Calculated properties

| compound | space group | system | functional | computed largest spacing between adjacent energy levels near the Fermi level [eV] | computed electronic gap between occupied and empty levels [eV] |
|---|---|---|---|---|---|
| tetragonal Ag2ZnSiTe4 | I-4 | - | DD-r²SCANH | 1.682 | 1.682 |
| trigonal W2SSe3 | P3m1 | molybdenum incorporated on the tungsten sublattice (MoW) (site 4 of 4), sublattice concentration 1/12 | HSE06 | 1.288 | 1.288 |